Calculated properties

When Ir at the Al position in Ga7AlAs8 (space group F-43m) (an ordered alloy) is calculated with r2SCAN, the Q_Bader(Ir), q = +2 is -0.22 e, the Q_Bader(Ir), q = +1 is -0.24 e, the Q_Bader(Ir), q = 0 is -0.30 e and the Q_Bader(Ir), q = -2 is -0.39 e.
When Ir at the Be position in wurtzite BeO is calculated with r2SCAN, the Q_Bader(Ir), q = -5 is -2.36 e.